Calculated properties

When tetragonal Cd2TeSe (space group No. 115) is calculated with r2SCAN+rVV10 and r2SCAN, the phonon frequency ω of the mode with the highest Raman intensity is 134 cm-1, the % of total integrated Raman intensity in the dominant peak is 80, the scattering efficiency per unit path length and solid angle of the strongest Raman peak is 600 ×10⁻⁹ per cm per sr, the summed Raman efficiency ΣS_i (all peaks) is 750 ×10⁻⁹ per cm per sr and the ⟨ε∞⟩ is 7.11.
When rhombohedral CdAlSbSe (space group No. 160) is calculated with r2SCAN+rVV10 and r2SCAN, the phonon frequency ω of the mode with the highest Raman intensity is 324 cm-1, the % of total integrated Raman intensity in the dominant peak is 31, the scattering efficiency per unit path length and solid angle of the strongest Raman peak is 660 ×10⁻⁹ per cm per sr, the summed Raman efficiency ΣS_i (all peaks) is 2100 ×10⁻⁹ per cm per sr and the ⟨ε∞⟩ is 8.15.
We ran r²SCAN on orthorhombic Ca2ZnP2 (space group No. 36) and found that its phonon frequency ω of the mode with the highest Raman intensity is 159 cm-1, its % of total integrated Raman intensity in the dominant peak is 18, its scattering efficiency per unit path length and solid angle of the strongest Raman peak is 380 ×10⁻⁹ per cm per sr, its summed Raman efficiency ΣS_i (all peaks) is 2100 ×10⁻⁹ per cm per sr and its ⟨ε∞⟩ is 8.39.
We ran r2SCAN+rVV10 and r2SCAN on orthorhombic Sr2MgSbAs (space group No. 36) and found that its phonon frequency ω of the mode with the highest Raman intensity is 137 cm-1, its % of total integrated Raman intensity in the dominant peak is 22, its scattering efficiency per unit path length and solid angle of the strongest Raman peak is 570 ×10⁻⁹ per cm per sr, its summed Raman efficiency ΣS_i (all peaks) is 2600 ×10⁻⁹ per cm per sr and its ⟨ε∞⟩ is 7.99.
When SrTeSe2 (space group Pm) is calculated with r2SCAN+rVV10 and r2SCAN, the phonon frequency ω of the mode with the highest Raman intensity is 89 cm-1, the % of total integrated Raman intensity in the dominant peak is 18, the scattering efficiency per unit path length and solid angle of the strongest Raman peak is 57000 ×10⁻⁹ per cm per sr, the summed Raman efficiency ΣS_i (all peaks) is 320000 ×10⁻⁹ per cm per sr and the ⟨ε∞⟩ is 11.31.
When Li2PtO3 (space group C2/m) is calculated with r²SCAN, the phonon frequency ω of the mode with the highest Raman intensity is 606 cm-1, the % of total integrated Raman intensity in the dominant peak is 48, the scattering efficiency per unit path length and solid angle of the strongest Raman peak is 910 ×10⁻⁹ per cm per sr, the summed Raman efficiency ΣS_i (all peaks) is 1900 ×10⁻⁹ per cm per sr and the ⟨ε∞⟩ is 5.04.
When orthorhombic InSbS3 (space group No. 62) is calculated with r2SCAN+rVV10 and r2SCAN, the phonon frequency ω of the mode with the highest Raman intensity is 289 cm-1, the % of total integrated Raman intensity in the dominant peak is 21, the scattering efficiency per unit path length and solid angle of the strongest Raman peak is 6800 ×10⁻⁹ per cm per sr, the summed Raman efficiency ΣS_i (all peaks) is 32000 ×10⁻⁹ per cm per sr and the ⟨ε∞⟩ is 8.40.
We ran r²SCAN on rhombohedral magnesium cyanamide (space group No. 166) and found that its phonon frequency ω of the mode with the highest Raman intensity is 1355 cm-1, its % of total integrated Raman intensity in the dominant peak is 70, its scattering efficiency per unit path length and solid angle of the strongest Raman peak is 210 ×10⁻⁹ per cm per sr, its summed Raman efficiency ΣS_i (all peaks) is 300 ×10⁻⁹ per cm per sr and its ⟨ε∞⟩ is 3.21.
When aluminate sodalite Cd4Al6O12Te is calculated with r²SCAN, the phonon frequency ω of the mode with the highest Raman intensity is 123 cm-1, the % of total integrated Raman intensity in the dominant peak is 27, the scattering efficiency per unit path length and solid angle of the strongest Raman peak is 43 ×10⁻⁹ per cm per sr, the summed Raman efficiency ΣS_i (all peaks) is 160 ×10⁻⁹ per cm per sr and the ⟨ε∞⟩ is 3.29.
We ran r2SCAN+rVV10 and r2SCAN on AuPS4 (space group P-1) and found that its phonon frequency ω of the mode with the highest Raman intensity is 345 cm-1, its % of total integrated Raman intensity in the dominant peak is 31, its scattering efficiency per unit path length and solid angle of the strongest Raman peak is 5000 ×10⁻⁹ per cm per sr, its summed Raman efficiency ΣS_i (all peaks) is 16000 ×10⁻⁹ per cm per sr and its ⟨ε∞⟩ is 5.58.
We ran r2SCAN+rVV10 and r2SCAN on orthorhombic CsSmGeS4 (space group No. 19) and found that its phonon frequency ω of the mode with the highest Raman intensity is 378 cm-1, its % of total integrated Raman intensity in the dominant peak is 28, its scattering efficiency per unit path length and solid angle of the strongest Raman peak is 530 ×10⁻⁹ per cm per sr, its summed Raman efficiency ΣS_i (all peaks) is 1900 ×10⁻⁹ per cm per sr and its ⟨ε∞⟩ is 4.52.
When tetragonal BaPt2S3 (space group No. 92) is calculated with r²SCAN, the phonon frequency ω of the mode with the highest Raman intensity is 96 cm-1, the % of total integrated Raman intensity in the dominant peak is 26, the scattering efficiency per unit path length and solid angle of the strongest Raman peak is 620 ×10⁻⁹ per cm per sr, the summed Raman efficiency ΣS_i (all peaks) is 2400 ×10⁻⁹ per cm per sr and the ⟨ε∞⟩ is 7.66.
When monoclinic lithium tartrate (space group No. 9) is calculated with r2SCAN+rVV10 and r2SCAN, the phonon frequency ω of the mode with the highest Raman intensity is 3016 cm-1, the % of total integrated Raman intensity in the dominant peak is 14, the scattering efficiency per unit path length and solid angle of the strongest Raman peak is 43 ×10⁻⁹ per cm per sr, the summed Raman efficiency ΣS_i (all peaks) is 310 ×10⁻⁹ per cm per sr and the ⟨ε∞⟩ is 2.43.
When ZnBeS2 (space group Pmc21) is calculated with r²SCAN, the phonon frequency ω of the mode with the highest Raman intensity is 322 cm-1, the % of total integrated Raman intensity in the dominant peak is 30, the scattering efficiency per unit path length and solid angle of the strongest Raman peak is 78 ×10⁻⁹ per cm per sr, the summed Raman efficiency ΣS_i (all peaks) is 260 ×10⁻⁹ per cm per sr and the ⟨ε∞⟩ is 5.20.
When orthorhombic Sr3CaSe4 (space group No. 65) is calculated with r2SCAN+rVV10 and r2SCAN, the phonon frequency ω of the mode with the highest Raman intensity is 148 cm-1, the % of total integrated Raman intensity in the dominant peak is 70, the scattering efficiency per unit path length and solid angle of the strongest Raman peak is 3.7 ×10⁻⁹ per cm per sr, the summed Raman efficiency ΣS_i (all peaks) is 5.3 ×10⁻⁹ per cm per sr and the ⟨ε∞⟩ is 4.82.
We ran r2SCAN+rVV10 and r2SCAN on tetragonal Cd5TeS4 (space group No. 119) and found that its phonon frequency ω of the mode with the highest Raman intensity is 136 cm-1, its % of total integrated Raman intensity in the dominant peak is 29, its scattering efficiency per unit path length and solid angle of the strongest Raman peak is 310 ×10⁻⁹ per cm per sr, its summed Raman efficiency ΣS_i (all peaks) is 1100 ×10⁻⁹ per cm per sr and its ⟨ε∞⟩ is 6.03.
When Y2TeO6 (space group P212121) is calculated with r²SCAN, the phonon frequency ω of the mode with the highest Raman intensity is 736 cm-1, the % of total integrated Raman intensity in the dominant peak is 41, the scattering efficiency per unit path length and solid angle of the strongest Raman peak is 220 ×10⁻⁹ per cm per sr, the summed Raman efficiency ΣS_i (all peaks) is 540 ×10⁻⁹ per cm per sr and the ⟨ε∞⟩ is 3.73.
When hexagonal W3Te2Se4 (space group No. 187) is calculated with r2SCAN+rVV10 and r2SCAN, the phonon frequency ω of the mode with the highest Raman intensity is 184 cm-1, the % of total integrated Raman intensity in the dominant peak is 73, the scattering efficiency per unit path length and solid angle of the strongest Raman peak is 6300 ×10⁻⁹ per cm per sr, the summed Raman efficiency ΣS_i (all peaks) is 8500 ×10⁻⁹ per cm per sr and the ⟨ε∞⟩ is 12.41.
When C3H5N5O3Zn (space group Cc) is calculated with r2SCAN+rVV10 and r2SCAN, the phonon frequency ω of the mode with the highest Raman intensity is 719 cm-1, the % of total integrated Raman intensity in the dominant peak is 11, the scattering efficiency per unit path length and solid angle of the strongest Raman peak is 55 ×10⁻⁹ per cm per sr, the summed Raman efficiency ΣS_i (all peaks) is 490 ×10⁻⁹ per cm per sr and the ⟨ε∞⟩ is 2.79.
When double perovskite Ba2ScSbO6 is calculated with r²SCAN, the phonon frequency ω of the mode with the highest Raman intensity is 512 cm-1, the % of total integrated Raman intensity in the dominant peak is 62, the scattering efficiency per unit path length and solid angle of the strongest Raman peak is 140 ×10⁻⁹ per cm per sr, the summed Raman efficiency ΣS_i (all peaks) is 230 ×10⁻⁹ per cm per sr and the ⟨ε∞⟩ is 4.20.
We ran r²SCAN on monoclinic bismuth(III) sulfate (space group No. 15) and found that its phonon frequency ω of the mode with the highest Raman intensity is 52 cm-1, its % of total integrated Raman intensity in the dominant peak is 14, its scattering efficiency per unit path length and solid angle of the strongest Raman peak is 99 ×10⁻⁹ per cm per sr, its summed Raman efficiency ΣS_i (all peaks) is 730 ×10⁻⁹ per cm per sr and its ⟨ε∞⟩ is 3.20.
When zircon-type hafnium silicate is calculated with r²SCAN, the phonon frequency ω of the mode with the highest Raman intensity is 1026 cm-1, the % of total integrated Raman intensity in the dominant peak is 31, the scattering efficiency per unit path length and solid angle of the strongest Raman peak is 64 ×10⁻⁹ per cm per sr, the summed Raman efficiency ΣS_i (all peaks) is 210 ×10⁻⁹ per cm per sr and the ⟨ε∞⟩ is 3.70. Experimentally, HfSiO4 (phase not stated) has an electronic permittivity of 3.8.
When monoclinic Y4MgS7 (space group No. 8) is calculated with r²SCAN, the phonon frequency ω of the mode with the highest Raman intensity is 337 cm-1, the % of total integrated Raman intensity in the dominant peak is 10, the scattering efficiency per unit path length and solid angle of the strongest Raman peak is 88 ×10⁻⁹ per cm per sr, the summed Raman efficiency ΣS_i (all peaks) is 840 ×10⁻⁹ per cm per sr and the ⟨ε∞⟩ is 6.23.
We ran r²SCAN on SrSi7N10 (space group Pc) and found that its phonon frequency ω of the mode with the highest Raman intensity is 94 cm-1, its % of total integrated Raman intensity in the dominant peak is 11, its scattering efficiency per unit path length and solid angle of the strongest Raman peak is 17 ×10⁻⁹ per cm per sr, its summed Raman efficiency ΣS_i (all peaks) is 150 ×10⁻⁹ per cm per sr and its ⟨ε∞⟩ is 3.94.
We ran r²SCAN on rhombohedral LaBiO3 (space group No. 161) and found that its phonon frequency ω of the mode with the highest Raman intensity is 85 cm-1, its % of total integrated Raman intensity in the dominant peak is 18, its scattering efficiency per unit path length and solid angle of the strongest Raman peak is 780 ×10⁻⁹ per cm per sr, its summed Raman efficiency ΣS_i (all peaks) is 4300 ×10⁻⁹ per cm per sr and its ⟨ε∞⟩ is 5.09.
We ran r²SCAN on magnesite (magnesium carbonate) and found that its phonon frequency ω of the mode with the highest Raman intensity is 1104 cm-1, its % of total integrated Raman intensity in the dominant peak is 62, its scattering efficiency per unit path length and solid angle of the strongest Raman peak is 41 ×10⁻⁹ per cm per sr, its summed Raman efficiency ΣS_i (all peaks) is 66 ×10⁻⁹ per cm per sr and its ⟨ε∞⟩ is 2.66.
When sulvanite-type copper vanadium selenide is calculated with r²SCAN, the phonon frequency ω of the mode with the highest Raman intensity is 231 cm-1, the % of total integrated Raman intensity in the dominant peak is 59, the scattering efficiency per unit path length and solid angle of the strongest Raman peak is 5700 ×10⁻⁹ per cm per sr, the summed Raman efficiency ΣS_i (all peaks) is 9800 ×10⁻⁹ per cm per sr and the ⟨ε∞⟩ is 7.73.
When tetragonal Be2TeSe (space group No. 122) is calculated with r²SCAN, the phonon frequency ω of the mode with the highest Raman intensity is 472 cm-1, the % of total integrated Raman intensity in the dominant peak is 35, the scattering efficiency per unit path length and solid angle of the strongest Raman peak is 290 ×10⁻⁹ per cm per sr, the summed Raman efficiency ΣS_i (all peaks) is 840 ×10⁻⁹ per cm per sr and the ⟨ε∞⟩ is 6.32.
We ran r2SCAN+rVV10 and r2SCAN on AsS5F (space group P1) and found that its phonon frequency ω of the mode with the highest Raman intensity is 369 cm-1, its % of total integrated Raman intensity in the dominant peak is 13, its scattering efficiency per unit path length and solid angle of the strongest Raman peak is 750 ×10⁻⁹ per cm per sr, its summed Raman efficiency ΣS_i (all peaks) is 6000 ×10⁻⁹ per cm per sr and its ⟨ε∞⟩ is 5.39.
We ran r2SCAN+rVV10 and r2SCAN on orthorhombic K2AuSb (space group No. 63) and found that its phonon frequency ω of the mode with the highest Raman intensity is 109 cm-1, its % of total integrated Raman intensity in the dominant peak is 32, its scattering efficiency per unit path length and solid angle of the strongest Raman peak is 2100 ×10⁻⁹ per cm per sr, its summed Raman efficiency ΣS_i (all peaks) is 6400 ×10⁻⁹ per cm per sr and its ⟨ε∞⟩ is 6.99.
We ran r2SCAN+rVV10 and r2SCAN on Ba2ZnHfS5 (space group Cmc21) and found that its phonon frequency ω of the mode with the highest Raman intensity is 334 cm-1, its % of total integrated Raman intensity in the dominant peak is 13, its scattering efficiency per unit path length and solid angle of the strongest Raman peak is 190 ×10⁻⁹ per cm per sr, its summed Raman efficiency ΣS_i (all peaks) is 1500 ×10⁻⁹ per cm per sr and its ⟨ε∞⟩ is 5.70.
When tetragonal MgAl2Te4 (space group No. 121) is calculated with r2SCAN+rVV10 and r2SCAN, the phonon frequency ω of the mode with the highest Raman intensity is 102 cm-1, the % of total integrated Raman intensity in the dominant peak is 56, the scattering efficiency per unit path length and solid angle of the strongest Raman peak is 2700 ×10⁻⁹ per cm per sr, the summed Raman efficiency ΣS_i (all peaks) is 4900 ×10⁻⁹ per cm per sr and the ⟨ε∞⟩ is 6.39.